tetragonal CuBS2 (I-42d, No. 122), +3% biaxial strain parallel to (110) by PET-OMat-S (machine-learned potential) → strain-induced change in total energy 18.01 meV/atom, average in-plane normal stress (+ tensile, − compressive) 6.532 GPa